Calculations on Na3Mg2Zn2Al3S10 [I-42d] with r2SCAN meta-GGA yield a magnetic moment per atom of 0.00 Bohr magnetons per atom.

With r2SCAN meta-GGA, we obtain for Co2FeAl [Fm-3m] a magnetic moment per atom of 1.25 Bohr magnetons per atom. In the lab, it shows a saturation moment per atom of 1.32 μB (L2_1, 4 K).

With r2SCAN meta-GGA, we obtain for Ca4Hf3GeO12 [P-1] a magnetic moment per atom of 0.00 Bohr magnetons per atom.

With r2SCAN meta-GGA, we obtain for Ba2BN2F [Pnma, orthorhombic] a magnetic moment per atom of 0.00 Bohr magnetons per atom.

With r2SCAN meta-GGA, we obtain for WMo3Si8 [P4/mmm] a magnetic moment per atom of 0.00 Bohr magnetons per atom.

With r2SCAN meta-GGA, we obtain for D022 TiAl3 [I4/mmm] a magnetic moment per atom of 0.00 Bohr magnetons per atom.

Calculations on Ta6C2N [P-31m, trigonal] with r2SCAN meta-GGA yield a magnetic moment per atom of 0.00 Bohr magnetons per atom.

Calculations on 2H-AlN with r2SCAN+rVV10 yield a magnetic moment per atom of 0.00 Bohr magnetons per atom.

With r2SCAN meta-GGA, we obtain for Tl2Ge2O7 [P4_12_12, tetragonal] a magnetic moment per atom of 0.00 Bohr magnetons per atom.

With r2SCAN+rVV10, we obtain for Hf3CN [R3m] a magnetic moment per atom of 0.00 Bohr magnetons per atom.

With r2SCAN meta-GGA, we obtain for LiZn2InO4 [R-3m] a magnetic moment per atom of 0.00 Bohr magnetons per atom.

Calculations on Lu2Hf4Ga3N3 [Cmcm, orthorhombic] with r2SCAN meta-GGA yield a magnetic moment per atom of 0.00 Bohr magnetons per atom.

Calculations on Nb2CoIr2 [Cmmm] with r2SCAN meta-GGA yield a magnetic moment per atom of 0.00 Bohr magnetons per atom.

Calculations on MnFe3Co2Rh2 [Pn-3m] with r2SCAN meta-GGA yield a magnetic moment per atom of 2.33 Bohr magnetons per atom.

With r2SCAN meta-GGA, we obtain for ErReB4 [Pbam, orthorhombic] (remark: 4f moments left out) a magnetic moment per atom of 0.00 Bohr magnetons per atom.

Calculations on ZrTiW8 [P4/m, tetragonal] with r2SCAN meta-GGA yield a magnetic moment per atom of 0.00 Bohr magnetons per atom.